First-principles data

the aqueous cleavage of the Si-O bond of Si(OH)2F-OSi(OH)3 (a cluster model of SiO2) by HO2⁻ (keeping its O-O bond), 3 further explicit waters, etchant at 1 mol/L, associative path by ωB97M-V/C-PCM//B3LYP-D4 (remark: this method missed its lab check) => Gibbs free energy barrier at 25 °C (largest rise from the reactants or any preceding minimum) 53.1 kJ mol⁻¹, decadic logarithm of the Eyring–Polanyi rate per bond in s⁻¹ at 25 °C with etchant at 1 mol dm⁻³ 3.5
wet-etch step in which aqueous F⁻ breaks the Si-C bond of the SiC or SiCO model cluster Si(CH2SiH3)2(OH)-CH2SiH3, with 3 extra explicit water molecules and 1 M etchant, via a direct route with no adduct, other than the lowest route identified by PBE0-D3(BJ)/SMD//B3LYP-D4 (remark: this method missed its lab check) => Gibbs free energy barrier at 25 °C (largest rise from the reactants or any preceding minimum) 151.8 kJ mol⁻¹